According to PBEsol+D3, the (110) B3 aluminum arsenide surface (6.1 Å film) (remark: doubtful: it includes the strain energy of another functional's geometry) has a surface energy σ of 1.04 J m-2. According to DFT-PBEsol, the (001) surface of Ni2Cu3 (C2/m) (11.8 Å film) has a surface energy σ of 2.71 J m-2. According to DFT-PBE, the (100) TiIrO4 surface (Cmmm, orthorhombic) (9.6 Å film) (remark: doubtful: it includes the strain energy of another functional's geometry) has a surface energy σ of 1.31 J m-2. At the r2SCAN+SOC level, the (101) Th2Al surface (I4/mcm, tetragonal) (13.5 Å film) (remark: doubtful: it includes the strain energy of another functional's geometry) shows a surface energy σ of 1.33 J m-2. According to SevenNet-0 (machine-learned potential), the (001) MnFeGaAs surface (P21, monoclinic) (9.4 Å film) has a surface energy σ of 0.92 J m-2. At the DFT-r2SCAN level, the (100) RuPtGeSi surface (P21, monoclinic) (9.6 Å film) shows a surface energy σ of 0.90 J m-2. At the MACE-MPA-0 (machine-learned potential) level, the (100) ordered W0.5Mo1.5N surface (Imm2, orthorhombic) (6.3 Å film) shows a surface energy σ of 2.06 J m-2. At the DFT (LDA) level, the (0001) GaAlO3 surface (R-3, rhombohedral) (13.4 Å film) (remark: doubtful: it includes the strain energy of another functional's geometry) shows a surface energy σ of 1.24 J m-2. At the DFT-r2SCAN level, the (110) V5S4 surface (I4/m, tetragonal) (6.3 Å film) (remark: doubtful: it includes the strain energy of another functional's geometry) shows a surface energy σ of 1.02 J m-2. According to PET-OMat-S (machine-learned potential), the (100) FeTeS surface (Pmn21, orthorhombic) (5.4 Å film) has a surface energy σ of 0.75 J m-2. According to r2SCAN+rVV10, the (101) LaRu2P2 surface (I4/mmm, tetragonal) (11.3 Å film) (remark: doubtful: it includes the strain energy of another functional's geometry) has a surface energy σ of 1.83 J m-2. At the DFT-PBEsol level, the (100) tetratantalum hafnium pentacarbide surface (C2/m, monoclinic) (9.1 Å film) shows a surface energy σ of 3.96 J m-2.